crystal, symmetry, system, method, computed Eg [eV]
Ba4BiO6, R-3c, -2.4% biaxial strain in the (10-10) plane, DFT-HSE06, 0.00
monoclinic MgCu2SiS2Se2, C2, -, HSE12s, 2.76
orthorhombic HfSTe, Aem2, -, DFT-HSE06, 0.30
triclinic Mg2CuInSe4, P1, "ordering with P1 symmetry, 50% of pairs unlike", DFT-r2SCAN, 0.33